Simulation summary

| compound | space group | method | result | experimental value |
|---|---|---|---|---|
| double perovskite barium magnesium tungstate | - | r2SCAN0 | ε_inf 3.88; lowest zone-centre optical mode frequency 127 cm^-1; highest optical phonon frequency for q → 0 including the nonanalytic term 850 cm^-1 | - |
| Pb2Ti3O8 | P21/m, No. 11 | r2SCANh | ε_inf 5.24; lowest zone-centre optical mode frequency -26 cm^-1; highest optical phonon frequency for q → 0 including the nonanalytic term 939 cm^-1 | - |
| Mn3WO6 | R-3, No. 148 | HSE06, on the structure from r2SCAN+U+rVV10 | ε_inf 4.78 | - |
| calcium ferrite-type strontium indium oxide | - | DFT-r2SCAN | ε_inf 4.17 | - |
| MgSiAsP | I212121 | DFT-r2SCAN | ε_inf 8.19 | - |
| PoO2 (polonium(IV) oxide) | Fm-3m, No. 225 | DFT-r2SCAN | ε_inf 7.45; lowest zone-centre optical mode frequency 77 cm^-1; highest optical phonon frequency for q → 0 including the nonanalytic term 519 cm^-1 | - |
| LiHgPO4 | P-421m, No. 113 | r2SCANh | ε_inf 3.15; lowest zone-centre optical mode frequency 53 cm^-1; highest optical phonon frequency for q → 0 including the nonanalytic term 1129 cm^-1 | - |
| CaAl2O4 (calcium monoaluminate) | P21/m, No. 11 | DFT-r2SCAN | ε_inf 3.08 | - |
| double perovskite Sr2AlTaO6 | Fm-3m | r2SCANh | ε_inf 3.87; lowest zone-centre optical mode frequency 56 cm^-1; highest optical phonon frequency for q → 0 including the nonanalytic term 881 cm^-1 | - |
| GeO (germanous oxide) | P212121, No. 19 | DFT-HSE06 | ε_inf 5.75; lowest zone-centre optical mode frequency 38 cm^-1; highest optical phonon frequency for q → 0 including the nonanalytic term 668 cm^-1 | - |
| KCaBO3 | C2/c, No. 15 | r2SCAN0 | ε_inf 2.58; lowest zone-centre optical mode frequency 84 cm^-1; highest optical phonon frequency for q → 0 including the nonanalytic term 1376 cm^-1 | - |
| Li2TiSiO5 (lithium titanosilicate) | P4/nmm, No. 129 | DFT-r2SCAN | ε_inf 3.34; minimum optical vibrational frequency -27 cm^-1; highest optical phonon frequency for q → 0 including the nonanalytic term 1054 cm^-1 | - |
| Hf2ON2 | P1, No. 1 | DFT-HSE06 | ε_inf 6.00; lowest zone-centre optical mode frequency 97 cm^-1; highest optical phonon frequency for q → 0 including the nonanalytic term 808 cm^-1 | - |
| Sm2Ge2O7 | C2/m | DFT-HSE06 | ε_inf 3.17; lowest zone-centre optical mode frequency 68 cm^-1; highest optical phonon frequency for q → 0 including the nonanalytic term 988 cm^-1 | - |
| Mg2NiWO6 | R3, No. 146 | HSE06, on the structure from r2SCAN+U+rVV10 | ε_inf 4.28 | - |
| BaCa3Ti4O12 | I4mm, No. 107 | r2SCANh | ε_inf 4.57; lowest zone-centre optical mode frequency -66 cm^-1; highest optical phonon frequency for q → 0 including the nonanalytic term 843 cm^-1 | - |
| Li2MnTi3O8 | P31c, No. 159 | HSE06, on the structure from r2SCAN+U | ε_inf 4.30 | - |
| CsBaCoF6 | F-43m, No. 216 | r2SCAN+U | ε_inf 2.46; lowest zone-centre optical mode frequency 62 cm^-1; highest optical phonon frequency for q → 0 including the nonanalytic term 604 cm^-1 | - |
| cubic lutetium sesquioxide | - | r2SCANh | ε_inf 3.70; lowest zone-centre optical mode frequency 84 cm^-1; highest optical phonon frequency for q → 0 including the nonanalytic term 624 cm^-1 | electronic permittivity 4 |
| Sr4As2O | I4/mmm | DFT-PBEsol | ε_inf 8.07; lowest zone-centre optical mode frequency 25 cm^-1; highest optical phonon frequency for q → 0 including the nonanalytic term 387 cm^-1; mean polar phonon frequency 28 cm^-1 | - |
| Bi24Ta2O41 | P222, No. 16 | DFT-r2SCAN | ε_inf 5.53; lowest zone-centre optical mode frequency 22 cm^-1; highest optical phonon frequency for q → 0 including the nonanalytic term 830 cm^-1; mean polar phonon frequency 43 cm^-1 | - |
| Zn2GeSiAs4 | I-4, No. 82 | DFT-HSE06 | ε_inf 11.08; lowest zone-centre optical mode frequency 77 cm^-1; highest optical phonon frequency for q → 0 including the nonanalytic term 401 cm^-1 | - |
| orthorhombic CZGeS | - | r2SCANh | ε_inf 6.77; lowest zone-centre optical mode frequency 63 cm^-1; highest optical phonon frequency for q → 0 including the nonanalytic term 412 cm^-1 | Cu2ZnGeS4 (phase not stated): electronic permittivity 6.3 (Sellmeier extrapolation to infinite wavelength, spectroscopic ellipsometry) |
| benitoite-type BaSi4O9 | - | DFT-r2SCAN | ε_inf 2.75; lowest zone-centre optical mode frequency 78 cm^-1; highest optical phonon frequency for q → 0 including the nonanalytic term 1176 cm^-1 | - |